rev-vdW-DF2//r²SCAN+rVV10 gives adsorbed SF4 on amorphous HfO2 at an OH coverage of 6.7 groups per nm² (not dissociated, surface concentration 0.84E14 cm-2) (remark: not checked against measurements; one small patch, and a learned potential made the glass) an adsorption energy E_ads (negative = exothermic) of -0.80 eV.

r²SCAN+rVV10//rev-vdW-DF2 gives MoOBr3(ads) on Mo(321) (remark: the same calculation in rev-vdW-DF2 missed its lab check; some starts fell apart, so it may be short-lived) an E_ads (negative if bound) of -7.38 eV and a formation energy ΔEf with respect to solid molybdenum and gaseous HBr, H2O and H2 of -8.15 eV.

rev-vdW-DF2//r²SCAN+rVV10 predicts that BuNH2 adsorbed on Si(100)-(2×1), with one H on each dimer atom (not dissociated, surface concentration 0.85E14 cm-2) (remark: not checked against measurements) has an adsorption energy E_ads (negative = exothermic) of -0.37 eV.

r²SCAN+rVV10 gives GeCl4 adsorbed on α-quartz SiO2(0001) with 9.7 geminal silanols per nm² (coverage 0.70 per nm², intact) (remark: this method missed its lab check) an adsorption energy E_ads (negative = exothermic) of -0.41 eV.

rev-vdW-DF2//r²SCAN+rVV10 gives benzene adsorbed on bare α-Al2O3(0001) (coverage 0.73 per nm², intact) an adsorption energy E_ads (negative = exothermic) of -0.87 eV.

r²SCAN+rVV10 predicts that SiMe3(NHSiMe3) adsorbed on Ru(0001), with a full layer of H in fcc hollows (coverage 0.99 per nm², intact) (remark: not checked against measurements) has an adsorption energy E_ads (negative = exothermic) of -0.66 eV.